DFT results

Q: What does N12-SX give for Zn₃HgW₂O₈ in P1, no. 1?
A: The calculated E_g is 2.1 eV.

Task: estimate the DFT-HSE06 result for Y₃NbRu₄ in P4/mmm, no. 123.
Answer: E_f -0.5 eV/atom

Task: estimate the DFT-r2SCAN result for In₃GaAlP₅ in R3m, no. 160.
Answer: calculated density 4.202 g cm⁻³, average nearest-neighbor distance ⟨d_NN⟩ 2.438 Å, a 4.050 Å, length of lattice vector c 49.74 Å and mean distance d_avg of the 4 nearest atoms from the P site 2.484 Å

Task: estimate the DFT-r2SCAN result for ramsdellite-type TiO₂ (at 20 GPa).
Answer: lowest zone-center optical phonon frequency (negative if imaginary) 155.5 1/cm

Q: What does DFT-PBEsol give for Al₃BP₄ in R3m, no. 160?
A: The E_f is -0.3 eV/atom.

Task: estimate the DFT-PBEsol result for Mg3Zn2Se5 in I-4m2 (+3% uniaxial strain along [110], other dimensions held).
Answer: lowest zone-center optical phonon frequency (negative if imaginary) 47.45 1/cm, mean high-frequency relative permittivity 5.714 and orientationally averaged refractive index in the long-wavelength limit 2.390

Q: What does DFT-PBEsol give for In₂BiP in P-4m2, no. 115?
A: The atomic volume is 31 Å³ per atom.

Task: estimate the DFT-r2SCAN result for CsRb₃TeHI in Imm2, no. 44 (remark: doubtful).
Answer: hole conductivity effective mass (directional harmonic mean) 1.633 m0